Simulation summary

Formula & Theory & Remark & log10 of the reverse rate constant in s⁻¹ at 300 °C, per site at unit coverages \\
\hline
reaction Mo((CH3)3CN)(NH3)* → Mo((CH3)3CN)* + NH3* on Mo/N-terminated β-Mo2N(001) & harmonic transition-state theory on rev-vdW-DF2 & this method missed its lab check on barriers; the program warned about an electronic state & 6.1 \\